Calculations on Ti3Pt2Zn2 (Cmmm, orthorhombic) with DFT (r2SCAN) yield a plasma frequency of 3.38 eV, a root mean square (RMS) electron velocity on the Fermi surface of 3.71 ×10⁵ m/s, a resistivity–mean free path product (ρλ) of 17.4 ×10⁻¹⁶ Ω m², a lowest plasma frequency ω_p of 2.13 eV, a maximum plasma frequency of 4.13 eV and an electrical resistivity times electron mean free path (ρ·λ) for transport along the best axis of 11.8 ×10⁻¹⁶ Ω m².
Calculations on gallium(III) telluride (Ga2Te3) (P21/c, monoclinic) with r2SCAN with spin–orbit coupling yield a valence-band spin splitting of 0.00 meV, a spin-splitting parameter α of the valence band of 0.00 eV Å, a conduction-band spin splitting of 0.00 meV and a spin-splitting strength α in the conduction band of 0.00 eV Å.
Calculations on NdSmO2Se (P3m1, trigonal) with DFT (r2SCAN) yield a CBM effective mass of 0.63 m0.
With r2SCAN+U, we obtain for Rb2Cu3CoF12 (P-1, triclinic) a volume of 14.5 A^3/atom.
With DFT (r2SCAN), we obtain for NbMnCoRu (F-43m, cubic) a Bader volume averaged over Nb sites of 13.2 Å^3, a Bader volume averaged over Mn sites of 11.2 Å^3, a Bader volume averaged over Co sites of 13.6 Å^3 and a Bader volume averaged over Ru sites of 18.5 Å^3.
Calculations on Cs4Pu3O10 (Amm2, orthorhombic) with DFT (r2SCAN) yield a volume of 18.5 A^3/atom.
Calculations on CuFeS4 (P2/m, monoclinic) with DFT (r2SCAN) yield a Bader volume averaged over Cu sites of 10.5 Å^3, a Bader volume averaged over Fe sites of 9.5 Å^3 and a Bader volume averaged over S sites of 17.4 Å^3.
Calculations on NbAsTe (Immm, orthorhombic) with DFT (r2SCAN) yield a ΔE_f of -0.51 eV per atom.
With DFT (r2SCAN), we obtain for Mg2Ag3Sn (P2/m, monoclinic) a L* value of 89, an a* (CIELAB colour) of 0.00, a yellowness (b*) of -1 and a chroma C* of 1.
Calculations on Ti5In4 (I4/mmm) with DFT (r2SCAN) yield a density of states at the Fermi level of 0.55 per eV per atom.
With DFT (r2SCAN), we obtain for Sc3TaN4 (Cmmm, orthorhombic) a mean Bader charge on scandium atoms of 1.79 e, a mean Bader charge on tantalum atoms of 2.21 e and a mean Bader charge on nitrogen atoms of -1.90 e.
With DFT (r2SCAN), we obtain for ordered Ba0.5Ca0.5Zn (P4/mmm, tetragonal) a reflectance (λ = 450 nm) of 47 %, a reflectance (λ = 550 nm) of 62 %, a reflectance (λ = 633 nm) of 61 % and a reflectance (λ = 650 nm) of 61 %.
With r2SCAN+rVV10, we obtain for SrCaMnSe3 (Cmcm, orthorhombic) a ΔE_f of -1.83 eV per atom.
Calculations on ScHfIr4Si2 (Amm2) with DFT (r2SCAN) yield a Bader volume averaged over Sc sites of 9.8 Å^3, a Bader volume averaged over Hf sites of 12.3 Å^3, a Bader volume averaged over Ir sites of 20.3 Å^3 and a Bader volume averaged over Si sites of 9.6 Å^3.
With DFT (r2SCAN), we obtain for Cr3Fe (Pm-3n, cubic) a B_0 of 102 GPa.
Calculations on Hf3ZrBi2P2 (P3m1, trigonal) with DFT (r2SCAN) yield a volume of 21.4 A^3/atom.
Calculations on Nb3VTe6 (P6322) with r2SCAN+rVV10 yield a computed energy gap including spin-orbit interaction of 0.00 eV.
With DFT (r2SCAN), we obtain for Sc5Pt4In (P4/mmm, tetragonal) (remark: metallic, and in good metals electrons carry most of the heat) a Pugh's ductility index (B/G) of 3.01, a compressional wave velocity of 4.14 km s⁻¹, a S-wave velocity V_S of 1.98 km s⁻¹, a Debye sound velocity v_D of 2.23 km s⁻¹, a Debye temperature of 250 K and a minimum lattice contribution to the thermal conductivity of 0.64 W/(m·K).
With DFT (r2SCAN), we obtain for K2HfSi3O9 (P63/m) a volume of 14.1 A^3/atom.
With r2SCAN with spin–orbit coupling, we obtain for Rb3Ac(AsO4)2 (P-3m1, trigonal) a r2SCAN gap with SOC of 4.40 eV.
With DFT (r2SCAN), we obtain for Rb2KTmF6 (C2/m, monoclinic) an effective electron mass at 3° to the a* axis of 0.52 m0, a m_e* along b of 0.54 m0 and an electron effective mass m_e* at 3° from c of 0.56 m0.
With DFT (r2SCAN), we obtain for Sr2Au5Ga4 (Fmmm, orthorhombic) a PDOS(E_F) of strontium 4d orbitals per eV per atom of Sr of 0.51, a PDOS(E_F) of gold 5d orbitals per eV per atom of Au of 0.086, a PDOS(E_F) of gallium 4s orbitals per eV per atom of Ga of 0.068 and a PDOS(E_F) of gallium 4p orbitals per eV per atom of Ga of 0.45.
Calculations on CeNiAl (P-62m, hexagonal) with DFT (r2SCAN) yield an imaginary part of the dielectric constant due to interband transitions at 0.5 eV of 57, an imaginary part of the dielectric constant due to interband transitions at 0.75 eV of 49, an imaginary part of the dielectric constant due to interband transitions at 1 eV of 43, an imaginary part of the dielectric constant due to interband transitions at 1.25 eV of 38, an imaginary part of the dielectric constant due to interband transitions at 1.5 eV of 33 and an imaginary part of the dielectric constant due to interband transitions at 2 eV of 20.
With r2SCAN with spin–orbit coupling, we obtain for K4CdZnGe2 (C2/m, monoclinic) a valence-band spin splitting of 0.00 meV, a spin-splitting parameter α of the valence band of 0.00 eV Å, a conduction-band spin splitting of 0.00 meV and a spin-splitting strength α in the conduction band of 0.00 eV Å.
With r2SCAN+rVV10, we obtain for Ga2SnTe4 (Cccm, orthorhombic) a computed direct band gap of 0.91 eV and a computed energy gap including spin-orbit interaction of 0.70 eV.
Calculations on Zr5Ga3S (P63/mcm, hexagonal) with DFT (r2SCAN) (remark: metallic, and in good metals electrons carry most of the heat) yield a Pugh's ductility index (B/G) of 1.56, a compressional wave velocity of 5.86 km s⁻¹, a S-wave velocity V_S of 3.44 km s⁻¹, a Debye sound velocity v_D of 3.82 km s⁻¹, a Debye temperature of 424 K and a minimum lattice contribution to the thermal conductivity of 0.99 W/(m·K).
With r2SCAN+rVV10, we obtain for Na2InPaTe4 (P2/m, monoclinic) a N(E_F) with SOC of 0.43 per eV per atom.
Calculations on La3Co4Sn4 (I-43m, cubic) with DFT (r2SCAN) yield a La 5d PDOS per atom integrated over occupied states of 2.3, a band center ε_5d − E_F of occupied La states of -2.42 eV, a La 4f PDOS per atom integrated over occupied states of 0.2, a band center ε_4f − E_F of occupied La states of -1.46 eV, a Co 3d PDOS per atom integrated over occupied states of 7.8 and a band center ε_3d − E_F of occupied Co states of -2.19 eV.
Calculations on NaCaCl3 (R-3, rhombohedral) with r2SCAN+rVV10 yield a CBM effective mass of 0.44 m0.
Calculations on Cr2Pt9Ga (P4/mmm, tetragonal) with DFT (r2SCAN) yield a magnitude of m_s(Cr) with SOC of 3.09 Bohr magnetons and a spin contribution to the total magnetic moment with SOC of 6.08 μB per formula unit.
Calculations on EuGeS3 (P-1, triclinic) with r2SCAN+rVV10 yield a volume of 24.5 A^3/atom.
With DFT (r2SCAN), we obtain for Ba3Cr2S6 (R-3c, rhombohedral) a shear modulus of 32.9 GPa, a Young's modulus (Y) of 83.2 GPa, a Poisson's ratio (μ) of 0.26, a crystal density of 4.48 g/cm3, a K of 58.3 GPa and a universal elastic anisotropy index of 0.27.